| formula | space group | case | theory | percentage of magnetic-ion-derived states at the poorer edge of the DMFT gap Eg, reported as 0 if Eg is zero or set by a wide band [%] |
|---|---|---|---|---|
| trigonal Sr₃LaAgMn₂O₉ | P321 | double counting: following, kelvin: 600 | r2SCAN+DMFT at 600 K | 19 |
| rhombohedral chromium monotelluride | R3̄m | double counting: fixed, kelvin: 600 | r2SCAN+DMFT at 600 K with a fixed double counting | 0.00 |
| rhombohedral NiPtO₃ | R3c | double counting: following, kelvin: 600 | r2SCAN+DMFT at 600 K | 0.00 |
| tetragonal iron monoaluminide | P4/mmm | double counting: fixed, kelvin: 600 | r2SCAN+DMFT at 600 K with a fixed double counting | 0.00 |
| BaCo(SO4)2 | R-3 | double counting: following, kelvin: 600 | PBEsol+DMFT at 600 K | 91 |